r2SCAN meta-GGA predicts that Cu<sub>2</sub>PtRuO<sub>5</sub> [#10] has a net magnetic moment of 0.00 μB/atom.

r2SCAN+rVV10 predicts that TlPm3N [Pm-3m] (remark: 4f moments left out) has a net magnetic moment of 0.00 μB/atom.

r2SCAN meta-GGA gives KBaRuF<sub>6</sub> [#82] (remark: the magnetic order is undecided) a net magnetic moment of 0.00 μB/atom.

r2SCAN+U gives K<sub>2</sub>CuCl<sub>4</sub> [#136] a net magnetic moment of 0.00 μB/atom.

r2SCAN meta-GGA gives Nb<sub>5</sub>Ru<sub>4</sub>B [#10] a net magnetic moment of 0.00 μB/atom.

r2SCAN+rVV10 gives Cu<sub>3</sub>SnO<sub>5</sub> [#194] (remark: the magnetic order is undecided) a net magnetic moment of 0.14 μB/atom.

r2SCAN meta-GGA predicts that Na<sub>2</sub>NiCoO<sub>4</sub> [#13] has a net magnetic moment of 0.00 μB/atom.

r2SCAN meta-GGA predicts that Sr3CoNbN4 [P-1] has a net magnetic moment of 0.00 μB/atom.

r2SCAN+U predicts that alpha-PbO2-type GeO<sub>2</sub> has a net magnetic moment of 0.00 μB/atom.

DFT (PBEsol) gives V<sub>2</sub>Ru<sub>3</sub>Sb [#164] (remark: the magnetic order is undecided) a net magnetic moment of 0.17 μB/atom.

r2SCAN meta-GGA predicts that GaTi<sub>2</sub>SiN<sub>5</sub> [#14] has a net magnetic moment of 0.00 μB/atom.

r2SCAN meta-GGA predicts that NiP2Se7 [C2] has a net magnetic moment of 0.00 μB/atom.

r2SCAN meta-GGA predicts that Tl<sub>5</sub>Y<sub>3</sub>S<sub>12</sub> [#12] has a net magnetic moment of 0.00 μB/atom.

r2SCAN+rVV10 predicts that ordered CdTe<sub>0.5</sub>Se<sub>0.5</sub> [#26] has a net magnetic moment of 0.00 μB/atom.

r2SCAN+rVV10 gives CrMnAsF [P2/m] (remark: the magnetic order is undecided) a net magnetic moment of 0.16 μB/atom.

r2SCAN meta-GGA gives ScAgC [#107] a net magnetic moment of 0.00 μB/atom.

r2SCAN+rVV10 predicts that GeSb<sub>2</sub>S<sub>4</sub> [#166] has a net magnetic moment of 0.00 μB/atom.

r2SCAN+U predicts that Y<sub>3</sub>MnO<sub>6</sub> [#73] (remark: the magnetic order is undecided) has a net magnetic moment of 0.20 μB/atom.

r2SCAN meta-GGA gives MgThN<sub>2</sub> [#156] a net magnetic moment of 0.00 μB/atom.

r2SCAN meta-GGA predicts that MnFe<sub>6</sub>Ga<sub>6</sub> [#71] has a net magnetic moment of 1.31 μB/atom.

r2SCAN+U gives CuCdO<sub>2</sub> [#12] a net magnetic moment of 0.00 μB/atom.

r2SCAN meta-GGA gives ZnAlGeN3 [Pna21] a net magnetic moment of 0.00 μB/atom.

r2SCAN meta-GGA predicts that NbV<sub>3</sub>Mn<sub>6</sub> [#123] has a net magnetic moment of 0.00 μB/atom.

r2SCAN+U predicts that CoMn<sub>2</sub>O<sub>5</sub> [#9] has a net magnetic moment of 0.00 μB/atom.

r2SCAN meta-GGA predicts that Ba<sub>4</sub>CaGe [#11] has a net magnetic moment of 0.00 μB/atom.

r2SCAN meta-GGA gives ScV<sub>2</sub>Re<sub>3</sub>C<sub>4</sub> [#194] a net magnetic moment of 0.00 μB/atom.

r2SCAN meta-GGA predicts that NaRuO<sub>3</sub> [#148] has a net magnetic moment of 0.00 μB/atom.

r2SCAN meta-GGA gives YIn3N4 [R-3m] a net magnetic moment of 0.00 μB/atom.

r2SCAN meta-GGA predicts that Ir<sub>2</sub>O<sub>3</sub> [#74] has a net magnetic moment of 0.00 μB/atom.

r2SCAN+D4 predicts that As<sub>2</sub>TeSe<sub>2</sub> [#160] has a net magnetic moment of 0.00 μB/atom.

r2SCAN meta-GGA predicts that HfNi<sub>2</sub>N [#14] (remark: the magnetic order is undecided) has a net magnetic moment of 0.27 μB/atom.

r2SCAN meta-GGA gives ScRh<sub>3</sub>O<sub>6</sub> [#7] a net magnetic moment of 0.00 μB/atom.